Formula, Space group, Case, Method, Remark, Largest single-site spin moment (m_max) [Bohr magnetons]
(100)-oriented β-RbCrCl3 surface, -, slab thickness = 6.0 Å, r2SCAN+rVV10, not the ground state, 3.594
ordered In0.625Ga0.375Se, Pm, "neutral V_Ga defect (site 1 of 3), 32-site supercell", r2SCAN+D3(BJ), -, 0.106
manganese silver sulfide (MnAg3S4), I-42m, "(100) facet, slab thickness = 5.6 Å", HSE12s, -, 3.499
CdMn2Br6, P-31m, "sheet, 1 layer", LAK, -, 4.520
sodium chromium selenide (NaCrSe2), R3m, "(11-20) facet, slab thickness = 5.6 Å", HSE03, -, 3.474
manganese nickel oxide (Mn2NiO8), -, two-dimensional structure, r2SCAN+rVV10, -, 1.491
rubidium nickel chloride (Rb2NiCl5), I4mm, -, EV93, -, 0.716
Cr1 O5 P1, Cc, -, WC, -, 0.983
Cd2OS, P3m1, "neutral Cd vacancy (next to 3 O and 1 S), 36-atom cell", HISS, -, 0.335
Cd12 Hg4 P1 S15, Imm2, -, LC-ωPBE, doubtful, 0.463
manganese tin oxide (Mn4SnO8), C2/m, -, r2SCAN+rVV10, not the ground state, 3.530
intermetallic HfCrRuAl, F-43m, -, DFT (LDA), "doubtful: the moment doesn't fit the electron count, so bands are partly filled on this k-mesh", 2.654